DFT results

C(CH₂)CHCHCHCH ring adsorbed on Ir(100) by detailed balance with unit sticking on rev-vdW-DF2 (remark: this method missed its lab check on binding energies) -> lg(k_des/s⁻¹) at T = 200 °C -26.9, lg(k_des/s⁻¹) at T = 300 °C -18.9, lg(k_des/s⁻¹) at T = 400 °C -13.3
Al(C2H5)2(EtCp) adsorbed on Al-terminated NiAl(100) by detailed balance with unit sticking on RPBE//rev-vdW-DF2 (remark: the same calculation in rev-vdW-DF2 missed its lab check on binding energies; an adsorbate's ring lies on the surface, and has nearly left its metal; some starts fell apart, so it may be short-lived) -> lg(k_des/s⁻¹) at T = 200 °C 10.7, lg(k_des/s⁻¹) at T = 300 °C 12.5, lg(k_des/s⁻¹) at T = 400 °C 13.7